Simulation summary

We ran r2SCAN+rVV10 on the reaction Al* + F* + SiI4(g) → AlI* + SiFI3(g) at a top Al atom (originally bonded to 3 O and 3 F) on (0001) surface of fluorinated α-Al2O3, 15.3 F atoms/nm² (1.37 nm^2 surface supercell) (remark: not checked against measurements) and found that its ΔE_uptake of the ligand is 1.35 eV. When B(i) in AsGa (defects of charge +1 at 1 × 10²⁰ cm⁻³, no scattering by free electrons or holes) is calculated with r2SCAN + T-matrix and Boltzmann transport (remark: this method missed its lab check on dopants that give free carriers; the defect's scattering is probably a little low), the lattice thermal conductivity (T = 300 K, boundary mean free path Λb = 20 nm) is 5.14 W/m·K, the lattice thermal conductivity (T = 300 K, boundary mean free path Λb = 100 nm) is 9.22 W/m·K and the lattice thermal conductivity (T = 300 K, boundary mean free path Λb = 1000 nm) is 14.9 W/m·K.